Calculated properties

Ge2Si3 (R3m) (+1% biaxial strain in the (0001) plane) was studied in DFT (PBEsol), where its c-axis length equals 47.60 Å, its density ρ equals 3.565 g/cm³, its ⟨d_NN⟩ equals 2.385 Å, its minimum first-shell coordination distance d_min of Ge equals 2.400 Å, its maximum distance from Ge to its first-shell neighbors equals 2.453 Å and its strain along the (0001) plane normal equals -0.416 %.
ordered Na0.5Li0.5S (P3m1, No. 156) was studied in DFT (PBEsol), where its average electron effective mass equals 0.43 m₀.
MoSb (P63/mmc, No. 194) was studied in DFT-LDA, where its mean density of states in a window of roughly ±0.2 eV centred on E_F equals 0.613 states/eV per atom.
Ti4CN3 (R-3m) (-4.5% biaxial strain in the (0001) plane) was studied in r2SCAN meta-GGA, where its mean density of states in a window of roughly ±0.2 eV centred on E_F equals 0.331 states/eV per atom.
Within DFT (PBE), Ca2CdZnO4 (Cm) is found to have an E_form of -2.01 eV atom⁻¹.
Within r2SCAN meta-GGA, bct Sn (I4/mmm, No. 139) (+2.4% (110) biaxial strain) is found to have a mean density of states in a window of roughly ±0.2 eV centred on E_F of 0.508 states/eV per atom, a mean magnitude of the group velocity on the Fermi surface of 15.86 10⁵ m/s and an average in-plane stress (tensile positive) of 0.906 GPa.
TiSn2S6 (P-3m1) (at 3 GPa) was studied in HSE06 hybrid DFT, where its calculated electronic band gap equals 0.97 eV.
Within GW (G0W0@PBEsol), ordered Cs0.5K0.5Cl (R-3m, No. 166) (6 GPa) is found to have a calculated lowest direct band-gap energy E_dir of 7.934 eV.